1. Ba4La2Cu5TaO14 [P4/mbm]: PBEsol (remark: the magnetic order is undecided) magnetic moment 0.01 Bohr magnetons per atom
2. Zr2NbC3 [Fddd]: r²SCAN magnetic moment 0.00 Bohr magnetons per atom
3. PdO2 [Pbcn]: r²SCAN magnetic moment 0.00 Bohr magnetons per atom
4. RbNbSe2 [Pnma]: r2SCAN+rVV10 magnetic moment 0.00 Bohr magnetons per atom